Simulation summary

1. one In atom on free-standing pristine monolayer h-BN, where it lands: r²SCAN+rVV10 Bader effective charge of In, positive for electron loss 0.06 e, Hirshfeld atomic spin moment, In 0.81 Bohr magnetons, total spin magnetic moment 1 Bohr magnetons, shortest In-N distance 2.98 Å, shortest In-B distance 3.27 Å
2. beta-silicon nitride, N-on-Si antisite defect, net magnetization 1 μB (q = -2), 0 μB (q = -3): r²SCAN + one-dimensional multiphonon theory with HSE06 coupling (remark: the carrier changes its orbital on the way; the repulsion is overstated; such values missed their lab check badly, and real capture can be far faster) σn(T = 300 K) for direct multiphonon capture of an electron at a defect of charge -2 2.7e-19 cm²